When cubic AlCo (Pm-3m) (uniaxial tension along [111] superimposed on a constant hydrostatic tensile stress of 2 GPa, other stress components relaxed, stress and strain relative to the hydrostatic state) is calculated with r2SCAN meta-GGA (remark: run without spin, though a magnetic state lies lower at the highest stress), the dilatation at 15% applied strain in tension is 9.1 %, the dilatation at 17.5% applied strain in tension is 10.5 %, the dilatation at 20% applied strain in tension is 11.9 %, the dilatation at 22.5% applied strain in tension is 13.2 %, the dilatation at 25% applied strain in tension is 14.5 % and the dilatation at 27.5% applied strain in tension is 15.7 %. We ran r2SCAN meta-GGA on tetragonal Al3Ta (I4/mmm) (D0₂₂ structure, P = 4 GPa held constant, shear system (001)[010], other stresses relaxed, stress and strain taken relative to the state at pressure) and found that its shear-induced dilatation at 21% shear strain is 3.4 %. We ran GGA-PBEsol on cubic FeCo (Pm-3m) (under [111] uniaxial tensile stress) (remark: past the first instability in PBEsol) and found that its dilatation at 20% applied strain in tension is 10.2 %, its dilatation at 22.5% applied strain in tension is 11.4 %, its dilatation at 25% applied strain in tension is 12.5 %, its dilatation at 27.5% applied strain in tension is 13.6 %, its dilatation at 30% applied strain in tension is 14.6 % and its dilatation at 32.5% applied strain in tension is 15.6 %. We ran r2SCAN meta-GGA on Ti2AlC (P63/mmc) (MAX-phase structure, in shear on (0001) along [1-100], other stresses relaxed) and found that its shear-induced dilatation at 12.2% shear strain is 1.1 %, its shear-induced dilatation at 12.7% shear strain is 1.1 %, its shear-induced dilatation at 13.1% shear strain is 1.1 % and its shear-induced dilatation at 14% shear strain is 1.2 %. When hexagonal Co (P63/mmc) (constant hydrostatic P = 4 GPa, tension ∥ [0001], other σ_ij relaxed, σ and ε referenced to the state under P alone) is calculated with GGA-PBEsol (remark: past the first instability in PBEsol), the dilatation at 27.5% applied strain in tension is 18.9 %, the dilatation at 30% applied strain in tension is 20.9 %, the dilatation at 32.5% applied strain in tension is 22.7 % and the dilatation at 35% applied strain in tension is 24.8 %. We ran r2SCAN meta-GGA on PtAl2 (Fm-3m) (fluorite-type structure, in biaxial tension in (100), equal strains in the plane, free along its normal) and found that its dilatation (V − V_0)/V_0 at ε_biaxial = 0.8% is 0.6 %, its dilatation (V − V_0)/V_0 at ε_biaxial = 2% is 1.6 %, its dilatation (V − V_0)/V_0 at ε_biaxial = 4% is 3.6 %, its dilatation (V − V_0)/V_0 at ε_biaxial = 6% is 5.8 %, its dilatation (V − V_0)/V_0 at ε_biaxial = 8% is 8.2 % and its dilatation (V − V_0)/V_0 at ε_biaxial = 10% is 10.8 %. When hexagonal SiC (P63mc) (WZ, [0001] tension, other σ_ij = 0) is calculated with r2SCAN meta-GGA, the dilatation at 1% applied strain in tension is 0.9 %, the dilatation at 2.5% applied strain in tension is 2.2 %, the dilatation at 5% applied strain in tension is 4.4 %, the dilatation at 7.5% applied strain in tension is 6.8 %, the dilatation at 10% applied strain in tension is 9.2 % and the dilatation at 12.5% applied strain in tension is 11.7 %. We ran r2SCAN meta-GGA on Ru (Fm-3m) (in biaxial tension in (110), equal strains in the plane, free along its normal) (remark: past the first instability in r2SCAN) and found that its dilatation (V − V_0)/V_0 at ε_biaxial = 4% is 6.0 %, its dilatation (V − V_0)/V_0 at ε_biaxial = 6% is 9.1 %, its dilatation (V − V_0)/V_0 at ε_biaxial = 8% is 12.3 %, its dilatation (V − V_0)/V_0 at ε_biaxial = 10% is 15.5 %, its dilatation (V − V_0)/V_0 at ε_biaxial = 12% is 18.5 % and its dilatation (V − V_0)/V_0 at ε_biaxial = 14% is 21.5 %. We ran r2SCAN meta-GGA on an ordered alloy with B substituting for 1 of 8 Ga atoms in GaAs (F-43m) (neutral Ga7BAs8 supercell, space group F-43m, uniaxial tension along [111], all other stress components relaxed) (remark: the structure may change to another form before the highest stress) and found that its dilatation at 10% applied strain in tension is 7.4 %, its dilatation at 12.5% applied strain in tension is 9.5 %, its dilatation at 13.8% applied strain in tension is 10.6 %, its dilatation at 15% applied strain in tension is 11.7 %, its dilatation at 17.5% applied strain in tension is 14.0 % and its dilatation at 20% applied strain in tension is 16.5 %. We ran r2SCAN meta-GGA on Re (P63/mmc) (in shear on (0001) along [2-1-10], other stresses relaxed) (remark: in r2SCAN the structure is unstable, or nearly so, even before it's strained) and found that its shear-induced dilatation at 14% shear strain is 0.8 % and its shear-induced dilatation at 17.5% shear strain is 1.2 %. We ran r2SCAN meta-GGA on cubic Pt (Fm-3m) (under [100] uniaxial tensile stress) (remark: a lower, probably false magnetic state was set aside; past the first instability in r2SCAN) and found that its dilatation at 22.5% applied strain in tension is 9.0 %, its dilatation at 25% applied strain in tension is 10.3 %, its dilatation at 27.5% applied strain in tension is 11.8 %, its dilatation at 30% applied strain in tension is 13.3 %, its dilatation at 32.5% applied strain in tension is 14.8 % and its dilatation at 35% applied strain in tension is 16.3 %. We ran r2SCAN meta-GGA on rhombohedral GeTe (R3m) (polar rhombohedral structure, in compression along [2-1-10], other stresses relaxed) and found that its volumetric strain (expansion positive) under 0.8% compressive strain is -0.3 %, its volumetric strain (expansion positive) under 2% compressive strain is -0.6 %, its volumetric strain (expansion positive) under 4% compressive strain is -0.6 %, its volumetric strain (expansion positive) under 6% compressive strain is -0.4 %, its volumetric strain (expansion positive) under 8% compressive strain is 0.1 % and its volumetric strain (expansion positive) under 10% compressive strain is 0.6 %.